Computed values

r2SCAN + spin-orbit coupling + Boltzmann transport run on C15 Al2La (remark: the same calculation in r2SCAN missed its lab check) finished: phonon-limited resistivity at 295 K = 52.1 μΩ cm, phonon-limited resistivity at 373 K = 66.8 μΩ cm